Computed values

[harmonic transition-state theory on optB88-vdW//rev-vdW-DF2] reaction Ti(CH2)* → Ti* + CH2* on Si/Ti-terminated C54-TiSi2(131) (axes a < b < c) (remark: the same calculation in rev-vdW-DF2 missed its lab check on barriers): log10(k_1/s⁻¹), forward step, T = 200 °C = 9.2, log10(k_1/s⁻¹), forward step, T = 300 °C = 9.9, log10(k_1/s⁻¹), forward step, T = 400 °C = 10.4, log10 of the reverse rate constant in s⁻¹ at 300 °C, per site at unit coverages = 9.0
[harmonic transition-state theory on rev-vdW-DF2] decomposition of IrF6* to IrF5* + F* over Al/Ir-terminated IrAl(110) in the presence of preadsorbed atomic hydrogen (7.8 atoms/nm²), 1.02 nm² cell (remark: this method missed its lab check on clean surfaces' barriers; the layer rearranges into a higher form than its reference, and a lower one may exist; an adsorbed state may be short-lived; may be too fast, as any rise to the separated fragments isn't counted): log10(k_1/s⁻¹), forward step, T = 200 °C = 12.4, log10(k_1/s⁻¹), forward step, T = 300 °C = 12.4, log10(k_1/s⁻¹), forward step, T = 400 °C = 12.4
[harmonic transition-state theory on RPBE//rev-vdW-DF2] CH3CCHCCH3* dissociation to CH3CCHCCH2* + H* on the CoSi2(110) surface exposing both Co and Si: log10(k_1/s⁻¹), forward step, T = 200 °C = 0.8, log10(k_1/s⁻¹), forward step, T = 300 °C = 2.9, log10(k_1/s⁻¹), forward step, T = 400 °C = 4.3, log10 of the reverse rate constant in s⁻¹ at 300 °C, per site at unit coverages = 6.3
[harmonic transition-state theory on RPBE//rev-vdW-DF2] the reaction CH3CH2CH2CH* → CH3CH2CH2C* + H* on Ir(100): log10(k_1/s⁻¹), forward step, T = 200 °C = 10.8, log10(k_1/s⁻¹), forward step, T = 300 °C = 11.2, log10(k_1/s⁻¹), forward step, T = 400 °C = 11.4, log10 of the reverse rate constant in s⁻¹ at 300 °C, per site at unit coverages = 4.8
[harmonic transition-state theory on RPBE//rev-vdW-DF2] bond scission of adsorbed Al(C2H5)F2 that gives AlF2* and C2H5* on the Al-terminated (10-11) surface of Ni2Al3: log10(k_1/s⁻¹), forward step, T = 200 °C = 5.2, log10(k_1/s⁻¹), forward step, T = 300 °C = 6.4, log10(k_1/s⁻¹), forward step, T = 400 °C = 7.3, log10 of the reverse rate constant in s⁻¹ at 300 °C, per site at unit coverages = 8.6, base-10 logarithm of the reactive sticking coefficient at 300 °C = 0.0
[harmonic transition-state theory on RPBE//rev-vdW-DF2] reaction Ti(CH3)2Cp2* + H* → Ti(CH3)Cp2* + CH4* on Si/Ti-terminated Ti5Si3(0001) (remark: the program warned about an electronic state): log10 of the forward rate coefficient in s⁻¹ per surface site at 200 °C, for unit coverages of the reactants = -4.9, log10 of the forward rate coefficient in s⁻¹ per surface site at 300 °C, for unit coverages of the reactants = -1.6, log10 of the forward rate coefficient in s⁻¹ per surface site at 400 °C, for unit coverages of the reactants = 0.8
[harmonic transition-state theory on optB88-vdW//rev-vdW-DF2] bond scission of adsorbed CH2NH2 that gives CH2* and NH2* on the Si-terminated (110) surface of Mo5Si3 (remark: the same calculation in rev-vdW-DF2 missed its lab check on barriers): log10(k_1/s⁻¹), forward step, T = 200 °C = 1.8, log10(k_1/s⁻¹), forward step, T = 300 °C = 3.8, log10(k_1/s⁻¹), forward step, T = 400 °C = 5.2, log10 of the reverse rate constant in s⁻¹ at 300 °C, per site at unit coverages = -4.6
[harmonic transition-state theory on r²SCAN+rVV10//rev-vdW-DF2] reaction NH* → H* + N* on Al/Cu-terminated η2-CuAl(001) (axes b < c < a) (remark: the same calculation in rev-vdW-DF2 missed its lab check on barriers): log10(k_1/s⁻¹), forward step, T = 200 °C = -4.7, log10(k_1/s⁻¹), forward step, T = 300 °C = -1.6, log10(k_1/s⁻¹), forward step, T = 400 °C = 0.5, log10 of the reverse rate constant in s⁻¹ at 300 °C, per site at unit coverages = 1.3
[harmonic transition-state theory on optB88-vdW//rev-vdW-DF2] the reaction TaBr5* → TaBr4* + Br* on Si-terminated TaSi2(10-12) precovered with 6.5 Br per nm², 1.53 nm² cell (remark: the same calculation in rev-vdW-DF2 missed its lab check on clean surfaces' barriers; only an estimate, as no saddle converged; may be too fast, as any rise to the separated fragments isn't counted): log10(k_1/s⁻¹), forward step, T = 200 °C = -2.7, log10(k_1/s⁻¹), forward step, T = 300 °C = 0.0, log10(k_1/s⁻¹), forward step, T = 400 °C = 1.9, log10 of the reactive sticking probability at 300 °C, assuming no blocking by the layer = -12.0
[harmonic transition-state theory on rev-vdW-DF2] dissociation of Mo(NH3)Br3* into MoBr3* and NH3* on Mo/N-terminated β-Mo2N(001) (remark: this method missed its lab check on barriers; the barrier may be far too high, as the path may not begin at the reactant's lowest pose; a reactant or product has no intact minimum; further bonds break past the saddle): log10(k_1/s⁻¹), forward step, T = 200 °C = 9.3, log10(k_1/s⁻¹), forward step, T = 300 °C = 9.9, log10(k_1/s⁻¹), forward step, T = 400 °C = 10.4
[harmonic transition-state theory on optB88-vdW//rev-vdW-DF2] MoF5* → MoF4* + F* on Mo(110) precovered with 10.7 O/nm², 1.12 nm² cell (remark: the same calculation in rev-vdW-DF2 missed its lab check on clean surfaces' barriers; the layer rearranges into a higher form than its reference, and a lower one may exist; an adsorbed state may be short-lived; it may split as it lands; the layer has a lower arrangement that the search missed; the barrier may be too high, as the path starts above the reactants' lowest state; may be too fast, as any rise to the separated fragments isn't counted): log10(k_1/s⁻¹), forward step, T = 200 °C = 1.7, log10(k_1/s⁻¹), forward step, T = 300 °C = 3.6, log10(k_1/s⁻¹), forward step, T = 400 °C = 4.9
[harmonic transition-state theory on RPBE//rev-vdW-DF2] Rh(hfac)(CO)2* → Rh(CF3C(O)CC(CF3)O)(CO)2* + H* on Rh(211) with 5.6 CO nm⁻² preadsorbed, 1.78 nm² cell, hfac: hexafluoroacetylacetonate (remark: may be too fast, as any rise to the separated fragments isn't counted; the reactant is unbound in this method, so this means little): log10(k_1/s⁻¹), forward step, T = 200 °C = 3.6, log10(k_1/s⁻¹), forward step, T = 300 °C = 5.4, log10(k_1/s⁻¹), forward step, T = 400 °C = 6.7
[harmonic transition-state theory on optB88-vdW//rev-vdW-DF2] conversion of adsorbed HfF2 and adsorbed hydrogen into adsorbed HfF and adsorbed HF on Hf/N-terminated HfN(100) (remark: the same calculation in rev-vdW-DF2 missed its lab check on barriers; freeing the products takes more than this barrier; the path's real top is probably higher; only an estimate, as no saddle converged; a reactant or product has no intact minimum): log10 of the forward rate coefficient in s⁻¹ per surface site at 200 °C, for unit coverages of the reactants = -21.5, log10 of the forward rate coefficient in s⁻¹ per surface site at 300 °C, for unit coverages of the reactants = -15.5, log10 of the forward rate coefficient in s⁻¹ per surface site at 400 °C, for unit coverages of the reactants = -11.2
[harmonic transition-state theory on rev-vdW-DF2] Co(CH2CHCH2)(CO)3* + H* → Co(CO)3* + CH3CHCH2* step on the (100) surface of CoSi, Co/Si-terminated and precovered with 15.4 H per nm², 1.56 nm² cell (remark: this method missed its lab check on clean surfaces' barriers; an adsorbed state may be short-lived; the barrier may be too low, as DFT didn't follow the whole path; only an estimate, as no saddle converged; may be too fast, as any rise to the separated fragments isn't counted; further bonds break past the saddle): log10 of the forward rate coefficient in s⁻¹ per surface site at 200 °C, for unit coverages of the reactants = 5.5, log10 of the forward rate coefficient in s⁻¹ per surface site at 300 °C, for unit coverages of the reactants = 7.2, log10 of the forward rate coefficient in s⁻¹ per surface site at 400 °C, for unit coverages of the reactants = 8.5
[harmonic transition-state theory on RPBE//rev-vdW-DF2] bond scission of adsorbed CH2CHCH that gives CH2CHC* and H* on platinum (111): log10(k_1/s⁻¹), forward step, T = 200 °C = 8.1, log10(k_1/s⁻¹), forward step, T = 300 °C = 9.0, log10(k_1/s⁻¹), forward step, T = 400 °C = 9.7, log10 of the reverse rate constant in s⁻¹ at 300 °C, per site at unit coverages = 7.5
[harmonic transition-state theory on r²SCAN+rVV10//rev-vdW-DF2] reaction Ru(cyclo[C(C(CH3)2)CHCHC(CH3)CHCH])(chd)* → Ru(chd)* + cyclo[C(C(CH3)2)CHCHC(CH3)CHCH]* on Ru(10-11), chd: 1,3-cyclohexadiene (remark: the same calculation in rev-vdW-DF2 missed its lab check on barriers; an adsorbate's ring lies on the surface, and has nearly left its metal; the saddle has no imaginary mode on a rigid slab; the barrier may be too low, as DFT didn't follow the whole path): log10(k_1/s⁻¹), forward step, T = 200 °C = 6.2, log10(k_1/s⁻¹), forward step, T = 300 °C = 7.3, log10(k_1/s⁻¹), forward step, T = 400 °C = 8.1, log10 of the reverse rate constant in s⁻¹ at 300 °C, per site at unit coverages = 3.7
[harmonic transition-state theory on rev-vdW-DF2] reaction Zr(CH3)(Cp)* → Zr(Cp)* + CH3* on Al-terminated D023-ZrAl3(110) (remark: this method missed its lab check on barriers): log10(k_1/s⁻¹), forward step, T = 200 °C = 8.3, log10(k_1/s⁻¹), forward step, T = 300 °C = 9.2, log10(k_1/s⁻¹), forward step, T = 400 °C = 9.9, log10 of the reverse rate constant in s⁻¹ at 300 °C, per site at unit coverages = 7.2
[harmonic transition-state theory on r²SCAN+rVV10//rev-vdW-DF2] reaction H2* → 2 H* on Cl-precovered (8.6 nm⁻²), Al-terminated Al3Ta(110), 1.4 nm² cell (remark: the same calculation in rev-vdW-DF2 missed its lab check on clean surfaces' barriers; the surface itself rearranges; the layer has a lower arrangement that the search missed; may include a further rebuilding of the surface; the saddle is mainly another motion than the bond's breaking): log10(k_1/s⁻¹), forward step, T = 200 °C = 2.8, log10(k_1/s⁻¹), forward step, T = 300 °C = 4.1, log10(k_1/s⁻¹), forward step, T = 400 °C = 5.1
[harmonic transition-state theory on RPBE//rev-vdW-DF2] elementary step Al(N(CH3)2)2(C5H5)* → Al(N(CH3)2)2* + C5H5* over RhAl(110) with mixed Al/Rh termination (remark: an adsorbate's ring lies on the surface, and has nearly left its metal; an earlier saddle may be higher): log10(k_1/s⁻¹), forward step, T = 200 °C = 13.0, log10(k_1/s⁻¹), forward step, T = 300 °C = 13.1, log10(k_1/s⁻¹), forward step, T = 400 °C = 13.1
[harmonic transition-state theory on optB88-vdW//rev-vdW-DF2] reaction NiCp(NO)* → Ni(Cp)* + NO* on Ni/Si-terminated NiSi(111) precovered with 1.9 (Cp) per nm², 1.54 nm² cell (remark: the same calculation in rev-vdW-DF2 missed its lab check on clean surfaces' barriers; may be too fast, as any rise to the separated fragments isn't counted): log10(k_1/s⁻¹), forward step, T = 200 °C = 8.2, log10(k_1/s⁻¹), forward step, T = 300 °C = 9.0, log10(k_1/s⁻¹), forward step, T = 400 °C = 9.5, log10 of the reactive sticking probability at 300 °C, assuming no blocking by the layer = 0.0
[harmonic transition-state theory on optB88-vdW//rev-vdW-DF2] reaction Cu(dmap)2* → Cu(CH3N(CH3)CH2C(CH3)O)(dmap)* + H* on Al-terminated θ-CuAl2(001), dmap: 1-dimethylamino-2-propoxide (remark: the same calculation in rev-vdW-DF2 missed its lab check on barriers; a bond is so stretched that an adsorbate may be little more than its pieces; the barrier may be too low, as DFT didn't follow the whole path; the barrier may be far too high, as the path may not begin at the reactant's lowest pose): log10(k_1/s⁻¹), forward step, T = 200 °C = 0.9, log10(k_1/s⁻¹), forward step, T = 300 °C = 3.2, log10(k_1/s⁻¹), forward step, T = 400 °C = 4.9
[harmonic transition-state theory on optB88-vdW//rev-vdW-DF2] the reaction AlH(CH3)2* → Al(CH3)2* + H* on Al/Ni-terminated NiAl(110) precovered with 3.7 (Cp) per nm², 1.64 nm² cell (remark: the same calculation in rev-vdW-DF2 missed its lab check on clean surfaces' barriers; the layer rearranges into a higher form than its reference, and a lower one may exist): log10(k_1/s⁻¹), forward step, T = 200 °C = 10.6, log10(k_1/s⁻¹), forward step, T = 300 °C = 11.1, log10(k_1/s⁻¹), forward step, T = 400 °C = 11.5
[harmonic transition-state theory on r²SCAN+rVV10//rev-vdW-DF2] the reaction SiBr4* → SiBr3* + Br* on Si-terminated Mo3Si(110) precovered with 11.8 Si per nm², 1.35 nm² cell (remark: the same calculation in rev-vdW-DF2 missed its lab check on clean surfaces' barriers; the saddle is mainly another motion than the bond's breaking): log10(k_1/s⁻¹), forward step, T = 200 °C = 7.6, log10(k_1/s⁻¹), forward step, T = 300 °C = 8.4, log10(k_1/s⁻¹), forward step, T = 400 °C = 9.1, base-10 logarithm of the reactive sticking coefficient at 300 °C = -3.5
[harmonic transition-state theory on r²SCAN+rVV10//rev-vdW-DF2] reaction cyclo[CH2CH2CHCHCH]* → CpH* + H* on Mo/Si-terminated tetragonal MoSi2(110) (remark: the same calculation in rev-vdW-DF2 missed its lab check on barriers): log10(k_1/s⁻¹), forward step, T = 200 °C = 8.5, log10(k_1/s⁻¹), forward step, T = 300 °C = 9.3, log10(k_1/s⁻¹), forward step, T = 400 °C = 9.8, log10 of the reverse rate constant in s⁻¹ at 300 °C, per site at unit coverages = 8.1
[harmonic transition-state theory on r²SCAN+rVV10//rev-vdW-DF2] reaction Ru(Me-amd)(CO)* → Ru(Me-amd)* + CO* on Al/Ru-terminated RuAl(110), Me-amd: N,N'-dimethylacetamidinate (remark: the same calculation in rev-vdW-DF2 missed its lab check on barriers; the slab's lower magnetic state isn't used): log10(k_1/s⁻¹), forward step, T = 200 °C = 7.8, log10(k_1/s⁻¹), forward step, T = 300 °C = 8.8, log10(k_1/s⁻¹), forward step, T = 400 °C = 9.5, log10 of the reverse rate constant in s⁻¹ at 300 °C, per site at unit coverages = 5.6
[harmonic transition-state theory on r²SCAN+rVV10//rev-vdW-DF2] hydrogen transfer from adsorbed Ta(CH3)3(NH3)Cl2 to the N-terminated ε-TaN(10-11) surface to form adsorbed Ta(CH3)3(NH2)Cl2 (remark: the same calculation in rev-vdW-DF2 missed its lab check on barriers; the barrier may be far too high, as the path may not begin at the reactant's lowest pose; only an estimate, as no saddle converged; further bonds break past the saddle): log10(k_1/s⁻¹), forward step, T = 200 °C = 1.2, log10(k_1/s⁻¹), forward step, T = 300 °C = 3.4, log10(k_1/s⁻¹), forward step, T = 400 °C = 5.0
[harmonic transition-state theory on rev-vdW-DF2] reaction TiCpCl3* → Ti(cyclo[CCHCHCHCH])Cl3* + H* on Al-terminated γ-TiAl(110) precovered with 7.3 CH3 per nm², 1.37 nm² cell (remark: this method missed its lab check on clean surfaces' barriers; the surface itself rearranges; the layer rearranges into a lower form than its reference; the barrier may be too high, as the path starts above the reactants' lowest state; counts from the reactant's rearranged layer; the top may be too high, as its layer is in a higher form than the reactant's; a lower path, on which other bonds change too, may exist; may be too fast, as any rise to the separated fragments isn't counted): log10(k_1/s⁻¹), forward step, T = 200 °C = -14.2, log10(k_1/s⁻¹), forward step, T = 300 °C = -9.6, log10(k_1/s⁻¹), forward step, T = 400 °C = -6.4
[harmonic transition-state theory on r²SCAN+rVV10//rev-vdW-DF2] the reaction Cu(hfac)(vtms)* → Cu(hfac)* + vtms* on Cu(111), hfac: hexafluoroacetylacetonate, vtms: vinyltrimethylsilane, SiC5H12 (remark: the same calculation in rev-vdW-DF2 missed its lab check on barriers; only an estimate, as no saddle converged): log10(k_1/s⁻¹), forward step, T = 200 °C = 6.7, log10(k_1/s⁻¹), forward step, T = 300 °C = 7.7, log10(k_1/s⁻¹), forward step, T = 400 °C = 8.4, log10 of the reverse rate constant in s⁻¹ at 300 °C, per site at unit coverages = 10.6, base-10 logarithm of the reactive sticking coefficient at 300 °C = 0.0
[harmonic transition-state theory on r²SCAN+rVV10//rev-vdW-DF2] the reaction ZrCpCl3* + H* → ZrCl3* + CpH* on Si-terminated ZrSi2(021) (axes c < a < b) (remark: the same calculation in rev-vdW-DF2 missed its lab check on barriers; the saddle is only one stage's, and another may be higher; DFT didn't follow the whole path): log10 of the forward rate coefficient in s⁻¹ per surface site at 200 °C, for unit coverages of the reactants = -10.0, log10 of the forward rate coefficient in s⁻¹ per surface site at 300 °C, for unit coverages of the reactants = -5.8, log10 of the forward rate coefficient in s⁻¹ per surface site at 400 °C, for unit coverages of the reactants = -2.9, log10 of the reverse rate constant in s⁻¹ at 300 °C, per site at unit coverages = -4.7
[harmonic transition-state theory on RPBE//rev-vdW-DF2] dissociation of adsorbed AlH(CH3)2 into adsorbed Al(CH3)2 and H on Al/Sc-terminated Al3Sc(111) at a preadsorbed Sc coverage of 10.3 nm⁻², 1.16 nm² cell (remark: the program warned about an electronic state; it may split as it lands): log10(k_1/s⁻¹), forward step, T = 200 °C = 10.6, log10(k_1/s⁻¹), forward step, T = 300 °C = 11.1, log10(k_1/s⁻¹), forward step, T = 400 °C = 11.5